crystal	space group	case	functional	remark	result
rhombohedral Ba2AgCu	R3m	biaxial ε_∥ = -3%, (11-20) plane	DFT-PBEsol	-	average volume per atom 35.1 Å³ per atom
rhombohedral B7P2Bi3Sb2	R3m	-	r²SCAN+D3(BJ)-ATM	-	computed E_g (direct) 0.234 eV
tetragonal Hf2ZrCN2	I4/mmm	-	DFT-r2SCAN	-	average volume per atom 12.1 Å³ per atom
monoclinic Cu3In2GaO6	C2/m	-	DFT-r2SCAN	without LO-TO splitting	ω_max(Γ) 690 1/cm